crystal; case; functional; remark; residual outward E_trans of escaped F2(SiH) (est., E_recoil = 5.33 eV) [eV]
hydrogen-terminated silicon (110) surface (one H per topmost atom) after uptake of 1.6 HF per square nanometer; recoil ejection of F from the surface, topmost F, bonded to 1 surface Si atom, initial velocity along the outward normal, 1.25 nm² supercell, T = 0 K; r2SCAN molecular dynamics; "not checked against measurements; may be off, as the trajectory didn't conserve energy well"; 0.26